DFT results

With ωB97M-V/SMD//B3LYP-D4 with no outer waters, we obtain for the aqueous conversion of [Ce(OH)3(H2O)3] (distorted octahedral, doublet) to [Ce(OH)3(H2O)2] (trigonal bipyramidal, doublet) (balanced by liquid water) (remark: not checked against measurements) a standard Gibbs free energy change at 25 °C of 1.1 kJ/mol. Calculations on the gas-phase ion-pair formation e⁻ + ZnMe(SH) → Zn(SH)⁻ + CH3⁺ + e⁻ with ωB97M-V//ωB97X-D3(BJ) (remark: not checked against measurements) yield a thermochemical onset at 0 K of 11.14 eV. Calculations on the gas-phase dissociative ionization e⁻ + Hf(NEtMe)4 → Hf(NEtMe)3⁺ (rearranged) + NEtMe + 2 e⁻ with r2SCAN-D4//ωB97X-D3(BJ) (remark: not checked against measurements) yield a thermochemical onset at 0 K of 8.63 eV. Calculations on the reaction Ru(tmm)(CO)3 → Ru(tmm)(CO)2* + CO (Ru(tmm)(CO)3 = tricarbonyl(trimethylenemethane)ruthenium) at a full inhibitor layer of butylphosphonic acid (bound by BuPO3H2 + OH* → PC4H10O3* + H2O; 5.4 per nm²) on a-Al2O3 with an OH site density of 7.2 sites/nm² (1.11 nm² cell, gas at 10 Pa) with transition-state theory on rev-vdW-DF2//r2SCAN+rVV10 (remark: not checked against measurements; a structure isn't fully relaxed; a surface atom is drawn up, over an unknown barrier; from a constrained structure, not a true saddle; one patch of a glass that a learned potential made; the reference layer relaxed to a lower form; the slab has a lower form; with estimated vibrations) yield a log10 k_fwd (k_fwd in s⁻¹, adsorbed reactant) at 250 °C of -138.6.